Simulation summary

compound, system, theory, remark, "minimum H-bond length, surface O-H···O (H···acceptor distance) [Å]"
"dicobalt hexacarbonyl tert-butylacetylene adsorbed on dried amorphous SiO2, with strained, exposed Si and 1.4 free OH per nm²", associative (non-dissociative) adsorption at 0.69 nm⁻², r2SCAN+rVV10, "one small patch, and a learned potential made the glass; the surface is metastable, as it has a lower form", 2.02